Calculations on interstitial O in amorphous InGaZnO4 (cooling rate of 3 × 10¹² K/s) (at a site where it rests at charge 0 as a peroxide ion, with O bonded to Ga at 1.89 Å, In at 2.19 Å, and O bonded to Zn at 1.96 Å, In at 2.25 Å, Ga at 2.33 Å) with HSE06 hybrid DFT (remark: a learned potential made the glass; not checked against measurements, and a related check on crystals missed; a single hole may be bound too weakly; one site in one model) yield an effective correlation energy U of -0.75 eV.
Calculations on an O vacancy near the interface of SiO2 on 4H-SiC(11-20) (3.9 Å into the amorphous SiO2 from interface 1, at a site bonded to 2 Si) with HSE06 hybrid DFT (remark: one site in one model; not converged with the cell's size; this method missed its lab check) yield an effective correlation energy U (charge +1) of -2.10 eV.